First-principles data

TaNbN2 [P3m1] by SevenNet-0 (machine-learned potential) → atomic volume 13 Å^3/atom
RuPtPdNi [Pmmm, no. 47] by DFT-PBEsol → density 14.32 g cm⁻³, ⟨dNN⟩ 2.660 angstrom, a 3.759 angstrom, lattice parameter b 3.765 angstrom, unit cell dimension c 3.780 angstrom, Ru-site bond length averaged over the 12 nearest neighbours 2.664 angstrom